Simulation summary

We ran DFT-PBEsol on orthorhombic BaPdSn2 [Cmcm] and found that its mean density of states in a window of roughly ±0.2 eV centred on EF is 0.350 states/eV per atom.

We ran r²SCAN-L on hexagonal Mo4GaGeC2 [P-6m2] and found that its mean density of states in a window of roughly ±0.2 eV centred on EF is 0.553 states/eV per atom.